## trigonal TaB₂ [P3̄m1], substitutional Ga on the Ta site (Ga_Ta), 1 of 18 replaced
MACE-MPA-0 (machine-learned potential) results
substitution energy: 3.77 eV

## monoclinic CoP₂O₇ [C2]
LDA+U results
calculated gap between the highest occupied and lowest unoccupied levels: 0.000 eV

## Y3NiIn5 [P31m], neutral Y vacancy, 27-atom cell, from the pure elements
PBEsol results
E_f: 3.06 eV

## rhombohedral CuNO₃ [R3̄c], substitutional Si on the N site (Si_N), 1 of 8 replaced
N12 results
substitution energy: -5.95 eV

## InAl4As3Sb2 [Cm], neutral Sb vacancy (site 2 of 2), 30-atom cell
r2SCAN results
mean outward NN displacement Δr around the defect: -0.364 Å
largest displacement of a host atom: 0.905 Å

## monoclinic CrMnSe₄ [P2/m], two-dimensional structure, 2 monolayers
PBEsol+DMFT results
calculated electronic band gap: 0.00 eV

## Heusler TiCu₂Al, substitutional Pt on the Al site (Pt_Al), 1 of 8 replaced
r2SCAN results
substitution energy: -0.41 eV

## A15 Nb3Ge [Pm-3n], Rh substituting for Ge, 12.5% Rh
PBEsol results
density of states within about 0.4 eV of the Fermi energy: 0.987 states/eV per atom

## tetragonal Ir₄CoAl₅ [P4/mmm], (110) slab, thickness t = 8.4 Å
HSE12s results
remark: doubtful: it includes the strain energy of another functional's geometry
surface energy γ: 2.23 J m⁻²

## monoclinic Nb₈V [C2/m]
SevenNet-l3i5 (machine-learned potential) results
average volume per atom: 17.9 Å^3/atom

## monoclinic ordered Rb₀.₅K₁.₅AuSb [Pm], neutral Sb vacancy (V_Sb) (10-fold site), periodic cell with 32 atoms
PBEsol results
remark: doubtful: the moment doesn't fit the electron count, so bands are partly filled on this k-mesh
total spin magnetic moment of the cell: 0.750 Bohr magnetons
largest atomic spin magnetic moment: 0.033 Bohr magnetons

## orthorhombic MnFe₄ [Fmmm], (010) slab, thickness t = 7.8 Å
r2SCAN results
remark: doubtful: it includes the strain energy of another functional's geometry
surface energy γ: 2.39 J m⁻²

## tetragonal Nb₂Ru₃Al [P4/mmm]
MACE-MPA-0 (machine-learned potential) results
formation enthalpy: -0.45 eV per atom

## monoclinic Mg₃SeTe₂ [Cc], substitutional Ag on the Mg site (Ag_Mg) (site 1 of 3), 1 of 18 replaced
HSE06 results
calculated maximum gap around the Fermi energy: 2.312 eV
calculated gap between the highest occupied and lowest unoccupied levels: 0.497 eV
total spin magnetic moment of the cell: 1 Bohr magnetons
largest atomic spin magnetic moment: 0.255 Bohr magnetons

## tetragonal Zr₃S [I4̄]
LDA results
density of states within about 0.4 eV of the Fermi energy: 0.826 states/eV per atom

## monoclinic Ca₂Pd₆Sb [C2/m]
r²SCAN+rVV10 results
formation enthalpy: -0.62 eV per atom